Q: What does DFT-LDA give for Sr2ZrSnO6 [P4/mmm]?
A: The ρ is 5.950 g cm⁻³, the mean NN distance is 2.193 Å, the lattice parameter a is 5.734 Å, the unit-cell parameter c is 4.084 Å and the ⟨d⟩ from the Zr site to its 6 NNs is 2.041 Å.